Crystal & Space group & Functional & Density [g/cm³] & Cohesive energy [eV/atom] \\
\hline
BaBi$_2$O$_4$ & C2/m, monoclinic & r²SCAN & 6.82 & 4.40 \\